DFT results

## Hg₃SnF₆ [R-3, #148]
r²SCAN+rVV10 with independent particles and HSE06's gap, at 589 nm results
birefringence at 589 nm, if that lies below the direct gap: 0.997
refractive index at 589 nm, if that lies below the direct gap: 2.25